H-covered Si(110) surface, apart from the reacting sites, reaction NH3(g) → NH2* + H* (dissociative adsorption) at two top atoms that surface each other across a trough (bare Si and bare Si), 1.25 nm² surface cell by RPBE//r²SCAN+rVV10 (remark: not checked against measurements) → reactant adsorption energy (negative if bound) -1.17 eV, E_rxn (product vs. separated reactants) -1.96 eV